Formula & Case & Functional & min. Zn-Ru interatomic distance, d$_{min}$ [angstrom] & Bader charge on the zinc solute [e] & GB expansion along the plane normal, referenced to the clean GB [angstrom] \\
\hline
Zn at the (10-13)[1-210] symmetric tilt grain boundary in hcp Ru & substituting for Ru, 2.25 solute atoms per nm² & r²SCAN & 2.51 & 0.30 & 0.00 \\